formula; symmetry; system; theory; calculated band gap [eV]
GeSbSe3; R-3, rhombohedral; +0.5% [1-100] uniaxial strain; LAK; 0.53
FrTlI2; R-3m; -; r²SCAN; 3.32
Al3Ga2RuSc3; P-62m, hexagonal; -; SCAN; 0.00
AlSr; I4/mmm, tetragonal; -; r2SCAN+rVV10; 0.00